Computed values

a-HfSiO (atomic ratio Hf:Si:O = 16.7:16.7:66.7), silicon on the hafnium site (Si_Hf), mean over sites, Fermi level at the valence band's top, against Si and hcp Hf
functional: r²SCAN
remark: the same calculation in HSE06 failed its lab check; a learned potential made the glass
formation energy (charge +1): 2.47 eV
formation energy (charge 0): 2.53 eV
formation energy (charge -1): 7.18 eV
formation energy (charge -2): 11.25 eV

a-TaO (atomic ratio Ta:O = 28.6:71.4), antimony substitutional on tantalum (Sb_Ta), mean over sites, Fermi level at the valence band's top, against rhombohedral Sb and bcc Ta
functional: r²SCAN
remark: the same calculation in HSE06 failed its lab check; a learned potential made the glass
formation energy (charge +1): 5.92 eV
formation energy (charge 0): 6.10 eV
formation energy (charge -1): 9.05 eV
formation energy (charge -2): 10.86 eV

a-NbO (atomic ratio Nb:O = 28.6:71.4), lithium interstitial defect (Li_i), mean over sites, Fermi level at the valence band's top, against bcc Li
functional: r²SCAN
remark: the same calculation in HSE06 failed its lab check; a learned potential made the glass
formation energy (charge +1): -4.83 eV
formation energy (charge 0): -1.74 eV

a-ZrO (atomic ratio Zr:O = 33.3:66.7), aluminum interstitial defect (Al_i), mean over sites, Fermi level at the valence band's top, against fcc Al
functional: r²SCAN
remark: the same calculation in HSE06 failed its lab check; a learned potential made the glass
formation energy (charge +3): -9.06 eV
formation energy (charge +2): -5.59 eV
formation energy (charge +1): -2.34 eV

a-LaAlO (atomic ratio La:Al:O = 20:20:60), gallium substitutional on lanthanum (Ga_La), mean over sites, Fermi level at the valence band's top, against α-Ga and double hcp La
functional: r²SCAN
remark: the same calculation in HSE06 failed its lab check; a learned potential made the glass
formation energy (charge +1): 4.76 eV
formation energy (charge 0): 4.95 eV
formation energy (charge -1): 8.37 eV
formation energy (charge -2): 11.15 eV

a-AlHfO (atomic ratio Al:Hf:O = 25:12.5:62.5), fluorine substitutional on oxygen (F_O), mean over sites, Fermi level at the valence band's top, against F2 molecules and O2 molecules
functional: r²SCAN
remark: the same calculation in HSE06 failed its lab check; a learned potential made the glass
formation energy (charge +1): -2.46 eV
formation energy (charge 0): 1.74 eV
formation energy (charge -1): 5.60 eV

a-LaHfO (atomic ratio La:Hf:O = 18.2:18.2:63.6), indium substitutional on hafnium (In_Hf), mean over sites, Fermi level at the valence band's top, against tetragonal In and hcp Hf
functional: r²SCAN
remark: the same calculation in HSE06 failed its lab check; a learned potential made the glass
formation energy (charge 0): 7.77 eV
formation energy (charge -1): 8.03 eV
formation energy (charge -2): 12.05 eV
formation energy (charge -3): 15.01 eV

amorphous WO3, Cl on O's site, mean over sites, Fermi level at the valence band's top, against Cl2 molecules and O2 molecules
functional: r²SCAN
remark: the same calculation in HSE06 failed its lab check; a learned potential made the glass
formation energy (charge +1): -0.17 eV
formation energy (charge 0): 2.34 eV
formation energy (charge -1): 5.05 eV